Simulation summary

* Ga5AlN6 [Cm], biaxially strained by +1.5% in the (100) plane: DFT-PBE CBM effective mass 0.17 m0
* Ag2GaAlO4 [C2/m], 10 GPa: DFT-PBEsol CBM effective mass 0.27 m0
* Hf2ZrTiO8 [P-42m], biaxially strained by -3% in the (001) plane: DFT-PBE CBM effective mass 2.29 m0
* SbNbF8 [Cmmm]: PBE+D3(BJ) (remark: doubtful) CBM effective mass 2.70 m0